DFT results

Task: estimate the ωB97M-V/C-PCM//B3LYP-D4 result for water attack on cluster-modeled ZrO<sub>2</sub> (Zr(OH)<sub>3</sub>-OZr(OH)<sub>3</sub>) with Zr-O bond rupture in aqueous solution (with 1 more explicit water, in pure H2O, by hydrolysis) (remark: this method missed its lab check; the metal has fewer neighbors than in many solids, so may react far more easily than its film; the metal may hold too few waters; ωB97M-V's barriers on metals are below measured ones; forms with a further bridge, which can be much lower, were left out).
Answer: Gibbs free energy of activation ΔG‡ at 25 °C for the greatest climb from the reactants or any previously reached minimum 54.6 kJ mol⁻¹ and log10 of the pseudo-first-order Eyring rate constant per bond in s⁻¹ at 25 °C in pure water 3.2

Q: What does ωB97M-V/SMD//B3LYP-D4 give for the aqueous oxidation of the Si-Si bond of SiH2-SiH2 in the ring SiH2(SiH2)4 (a cluster model of amorphous silicon) by H2O2 (microsolvated by 3 additional H2O, c(etchant) = 1 mol/L, oxidation in multiple steps) (remark: this method missed its lab check)?
A: The Gibbs free energy of activation ΔG‡ at 25 °C for the greatest climb from the reactants or any previously reached minimum is 131.7 kJ mol⁻¹, the log₁₀(k<sub>TST</sub>/s⁻¹) per bond (25 °C, [etchant] = 1 M) is -10.3 and the log10 of the bimolecular Eyring rate constant per bond (L mol⁻¹ s⁻¹, 25 °C, dilute limit) is -10.3.

Q: What does PBE0-D3(BJ)/SMD//B3LYP-D4 give for the aqueous cleavage of the Si-O bond of SiF2-O in the ring SiF2O(SiH2O)3 (a cluster model of SiO2) by H3PO4 (3 further explicit waters, etchant at 1 mol/L, associative path) (remark: this method missed its lab check)?
A: The Gibbs free energy of activation ΔG‡ at 25 °C for the greatest climb from the reactants or any previously reached minimum is 59.5 kJ mol⁻¹ and the log₁₀(k<sub>TST</sub>/s⁻¹) per bond (25 °C, [etchant] = 1 M) is 2.4.

Task: estimate the ωB97M-V/C-PCM//B3LYP-D4 result for the corner-site SiF-Si bond of a Si10 cluster model of H-terminated Si(111), oxidized in water by ClO⁻ (microsolvated by 3 additional H2O, c(etchant) = 1 mol/L, oxidation in multiple steps) (remark: this method missed its lab check; the vibrations don't confirm a saddle; only the oxidant's O transfer was searched, and its Cl transfer may be much faster).
Answer: Gibbs free energy of activation ΔG‡ at 25 °C for the greatest climb from the reactants or any previously reached minimum 41.0 kJ mol⁻¹ and log₁₀(k<sub>TST</sub>/s⁻¹) per bond (25 °C, [etchant] = 1 M) 5.6

Q: What does ωB97M-V/SMD//B3LYP-D4 give for oxidation by aqueous HO<sub>2</sub>⁻ of the Si–H bond in silicon modeled as a SiH(SiH<sub>3</sub>)<sub>2</sub>–H cluster (microsolvated by 4 additional H2O, c(etchant) = 1 mol/L, oxidation in multiple steps) (remark: this method missed its lab check)?
A: The Gibbs free energy of activation ΔG‡ at 25 °C for the greatest climb from the reactants or any previously reached minimum is 83.3 kJ mol⁻¹, the log₁₀(k<sub>TST</sub>/s⁻¹) per bond (25 °C, [etchant] = 1 M) is -1.8 and the log10 of the bimolecular Eyring rate constant per bond (L mol⁻¹ s⁻¹, 25 °C, dilute limit) is -1.8.

Q: What does PBE0-D3(BJ)/SMD//B3LYP-D4 give for Si-Si scission by HF(aq) (Si model cluster: SiH<sub>2</sub>(SiH<sub>3</sub>)-SiH<sub>3</sub>) (4 additional explicit water molecules, 1 M etchant, associative pathway, not the lowest path found) (remark: this method missed its lab check)?
A: The Gibbs free energy of activation ΔG‡ at 25 °C for the greatest climb from the reactants or any previously reached minimum is 115.9 kJ mol⁻¹.

Q: What does PBE0-D3(BJ)/SMD//B3LYP-D4 give for the aqueous cleavage of the Si-O bond of Si(NH2)(OH)2-OSiH3 (a cluster model of silicon oxynitride) by H2PO4⁻ (3 further explicit waters, etchant at 1 mol/L, an alternative to the lowest path found, associative path) (remark: this method missed its lab check)?
A: The Gibbs free energy of activation ΔG‡ at 25 °C for the greatest climb from the reactants or any previously reached minimum is 78.5 kJ mol⁻¹.

Task: estimate the r2SCAN-D4/SMD//B3LYP-D4 result for the aqueous cleavage of the Sn-O bond of Sn(CH3)2(OH)-OSn(OH)2CH3 (a cluster model of a tin-oxo resist) by HF with H3O⁺ (3 further explicit waters, etchant at 1 mol/L, its parts already together, a path on which the metal first binds the new group) (remark: this method missed its lab check; a lower path may exist; the metal has fewer neighbors than in many solids, so may react far more easily than its film; the metal may hold too few waters; ωB97M-V's barriers on metals are below measured ones; forms with a further bridge, which can be much lower, were left out).
Answer: Gibbs free energy of activation ΔG‡ at 25 °C for the greatest climb from the reactants or any previously reached minimum 36.7 kJ mol⁻¹ and common logarithm of the transition-state theory (TST) rate per bond per second with 1 molar pre-associated etchant at 25 °C 6.4

Q: What does r2SCAN-D4/SMD//B3LYP-D4 give for hydrolytic cleavage of the silicon–carbon bond of the low-k organosilicate model compound Si(OH)<sub>3</sub>-CH<sub>3</sub> by H<sub>3</sub>O⁺ in aqueous acid (no additional explicit waters, 1 M etchant, direct pathway without adduct formation) (remark: this method missed its lab check; a structure keeps a stray imaginary mode; with so few waters the barrier may be far off)?
A: The Gibbs free energy of activation ΔG‡ at 25 °C for the greatest climb from the reactants or any previously reached minimum is 118.5 kJ mol⁻¹ and the log₁₀(k<sub>TST</sub>/s⁻¹) per bond (25 °C, [etchant] = 1 M) is -8.0.

Q: What does PBE0-D3(BJ)/SMD//B3LYP-D4 give for the attack of HF in water that splits the Ga–O bond of the anionic gallium silicate model cluster [Ga(OH)<sub>3</sub>–OSi(OH)<sub>3</sub>]⁻ (+3 explicit H₂O, c(etchant) = 1 mol/L, metal first coordinates the entering group, alternative to the most favorable path found) (remark: this method missed its lab check; the metal has fewer neighbors than in many solids, so may react far more easily than its film; the metal may hold too few waters; ωB97M-V's barriers on metals are below measured ones; forms with a further bridge, which can be much lower, were left out)?
A: The Gibbs free energy of activation ΔG‡ at 25 °C for the greatest climb from the reactants or any previously reached minimum is 60.4 kJ mol⁻¹.

Task: estimate the r2SCAN-D4/SMD//B3LYP-D4 result for the aqueous cleavage of the Si-H bond of SiH2(NH2)-H (a cluster model of hydrogen-rich nitride or polysilazane) by HF (plus 3 explicit H2O, etchant conc. 1 M, proceeding associatively) (remark: this method missed its lab check; probably overstates the barrier, as another protonated group would leave first).
Answer: Gibbs free energy of activation ΔG‡ at 25 °C for the greatest climb from the reactants or any previously reached minimum 78.7 kJ mol⁻¹ and log₁₀(k<sub>TST</sub>/s⁻¹) per bond (25 °C, [etchant] = 1 M) -1.0

Task: estimate the r2SCAN-D4/SMD//B3LYP-D4 result for the aqueous cleavage of the Ge-Si bond of GeH2(SiH3)-SiH3 (a cluster model of SiGe) by F⁻ (1 further explicit water, etchant at 1 mol/L, direct path with no adduct) (remark: this method missed its lab check; with so few waters the barrier may be far off; ωB97M-V's barriers for Ge and SiGe are far above those from measured etch rates).
Answer: Gibbs free energy of activation ΔG‡ at 25 °C for the greatest climb from the reactants or any previously reached minimum 130.4 kJ mol⁻¹ and log₁₀(k<sub>TST</sub>/s⁻¹) per bond (25 °C, [etchant] = 1 M) -10.1

Task: estimate the ωB97M-V/C-PCM//B3LYP-D4 result for the aqueous cleavage of the Si-O bond of Si(OH)3-OAl(OH)2(H2O) (a cluster model of a silicate of Al) by water (3 further explicit waters, in pure water, associative path) (remark: this method missed its lab check; the metal has fewer neighbors than in many solids, so may react far more easily than its film; the metal may hold too few waters; forms with a further bridge, which can be much lower, were left out).
Answer: Gibbs free energy of activation ΔG‡ at 25 °C for the greatest climb from the reactants or any previously reached minimum 76.5 kJ mol⁻¹ and log10 of the pseudo-first-order Eyring rate constant per bond in s⁻¹ at 25 °C in pure water -0.6

Task: estimate the ωB97M-V/C-PCM//B3LYP-D4 result for attack by two HF(aq) on the SiN_x model cluster Si(OH)3-NHSi(OH)3 with rupture of the Si–N bond (1 M pre-complexed etchant, +3 explicit H2O, associative route) (remark: this method missed its lab check; ωB97M-V's Si-N barriers are far below those from measured etch rates).
Answer: Gibbs free energy of activation ΔG‡ at 25 °C for the greatest climb from the reactants or any previously reached minimum 41.9 kJ mol⁻¹ and common logarithm of the transition-state theory (TST) rate per bond per second with 1 molar pre-associated etchant at 25 °C 5.4

Q: What does r2SCAN-D4/SMD//B3LYP-D4 give for Ge–O bond cleavage in Ge(GeH<sub>3</sub>)<sub>3</sub>–OH (germanium cluster model) by HCl in aqueous solution (1 M pre-complexed etchant, +3 explicit H2O, direct reaction, no adduct formed) (remark: this method missed its lab check; a deeper minimum may come first, from which it would be higher)?
A: The Gibbs free energy of activation ΔG‡ at 25 °C for the greatest climb from the reactants or any previously reached minimum is 28.0 kJ mol⁻¹.

Task: estimate the ωB97M-V/C-PCM//B3LYP-D4 result for Ge-Ge bond cleavage in Ge(GeH<sub>3</sub>)(OH)<sub>2</sub>-GeH<sub>3</sub> (a cluster model of germanium) by HF<sub>2</sub>⁻ in aqueous solution (without additional explicit water molecules, etchant 1 mol L⁻¹, associative route) (remark: this method missed its lab check; with so few waters the barrier may be far off; ωB97M-V's barriers for Ge and SiGe are far above those from measured etch rates).
Answer: Gibbs free energy of activation ΔG‡ at 25 °C for the greatest climb from the reactants or any previously reached minimum 95.5 kJ mol⁻¹ and log₁₀(k<sub>TST</sub>/s⁻¹) per bond (25 °C, [etchant] = 1 M) -3.9